Computed values

MACE-MPA-0 (machine-learned potential) run on Sc3BiSb4Se4Te8, sheet finished: enthalpy of mixing from the two-dimensional end members BiSbSeTe2 and ScSbSeTe2 of the same structure type = -2.441 meV atom⁻¹
HSE06 run on ScBi3Sb4Se4Te8, freestanding sheet (remark: doubtful: it includes the strain energy of another functional's geometry) finished: enthalpy of mixing from the two-dimensional end members BiSbSeTe2 and ScSbSeTe2 of the same structure type = -11.04 meV atom⁻¹